Calculated properties

clean TiN(100) surface, reaction [C2H5S]* + Ru(tmm)(CO)3 → [C2H5S]Ru(tmm)(CO)2* + CO (Ru(tmm)(CO)3 = tricarbonyl(trimethylenemethane)ruthenium) at a full inhibitor layer of diethyl disulfide (bound by Et2S2 → 2 C2H5S*; 2.8 per nm²), less one molecule per cell,, 1.78 nm² of surface per supercell by r2SCAN+rVV10 (remark: not checked against measurements; a higher saddle may lie on the way; from a constrained structure, not a true saddle) → transition-state energy relative to the separated reactants 1.76 eV, energy barrier with respect to the adsorbed state 2.59 eV